α-AlF3(01-12), six-coordinated site, ligand transfer F* + AlCl(CH3)2 → Cl* + AlF(CH3)2, which hands Cl to a top Al atom (originally bonded to 6 F; already with 1 Cl in place of as many F), lateral cell area of 1.92 nm²
functional: ωB97M-V//r2SCAN+rVV10
remark: not checked against measurements
reactant adsorption energy before reaction (negative means binding): -2.19 eV

hydroxylated anatase TiO2(001), OH_t density = 4.7 nm⁻² (t = terminal), reaction O-H* + TiCp(OMe)3 → O-Ti(C5H5)(OMe)2* + MeOH (first ligand exchange), 1.28 nm² slab cell
functional: rev-vdW-DF2//r2SCAN+rVV10
remark: not checked against measurements
reactant adsorption energy (negative if bound): -0.84 eV
reaction energy ΔE, separated reactants → separated products: -0.48 eV
reaction energy at the most stable site found, from separated reactants to separated products: -0.76 eV
reaction energy ΔE, separated reactants → adsorbed products (before desorption): -0.80 eV
energy needed to release the adsorbed product into the gas phase: 0.32 eV

(0001)-oriented β-Si3N4 with a mixed surface termination of F (6.0 per nm²) and NH (6.0 per nm²), ligand transfer F* + Hacac → acac* + HF, which hands acac to a top Si atom (originally bonded to 3 N and 1 F), lateral cell area of 1.50 nm²
functional: HSE06-D3(BJ)//r2SCAN+rVV10
remark: not checked against measurements
reactant adsorption energy before reaction (negative means binding): -0.54 eV
overall reaction energy, separated reactants to separated products: 0.48 eV
reaction energy before product desorption, relative to the separated reactants: 0.29 eV
energy of the desorbed gaseous product relative to its adsorbed state: 0.19 eV

TiN(111) where the next N layer is entirely NH, reaction N-Ti(C5H5)(NMe2)2* + NH3 → N-Ti(C5H5)(NH2)(NMe2)* + HNMe2 (co-reactant's ligand exchange; following N-H* + TiCp(NMe2)3 → N-Ti(C5H5)(NMe2)2* + HNMe2; the grafted Ti is bonded to one N of the surface), 0.93 nm² slab cell
functional: RPBE//r2SCAN+rVV10
remark: not checked against measurements
reactant adsorption energy (negative if bound): -0.31 eV
reaction energy ΔE, separated reactants → separated products: -0.74 eV
reaction energy at the most stable site found, from separated reactants to separated products: -0.97 eV
reaction energy ΔE, separated reactants → adsorbed products (before desorption): -0.37 eV
energy needed to release the adsorbed product into the gas phase: -0.37 eV